Computed values

tetragonal manganese dihydride (No. 139), at 10 GPa / r²SCAN (remark: not the ground state) / magnetic moment: 0.00 μB/atom
HfV6Mn2 (C2/m) / HSE06 / density of states within about 0.2 eV of the Fermi level: 0.596 states/eV per atom
monoclinic GeGaF₅ (No. 15) / HSE06+BSE / median energy of the optical transitions: 7.476 eV
rhombohedral Ag₃AuS₂ (No. 155) / SG4 / electron effective mass: 0.41 m_e